Simulation summary

With DFT-r2SCAN, we obtain for Sm2Tc2O7 (Fd-3m) (at 300 K) a Λ_median of heat-carrying phonons of 48 nm, a median group velocity of heat-carrying phonons of 3.2 km/s and a τ_median of heat-conducting phonons of 13 ps.